DFT results

At the HSE06 level, the (100) surface of NaAlF4 (Cmcm) (ending in NaAlF4 over NaAlF4, from the bulk band edges) shows an E$_{vac}$ − E$_{VBM}$ of 9.59 eV.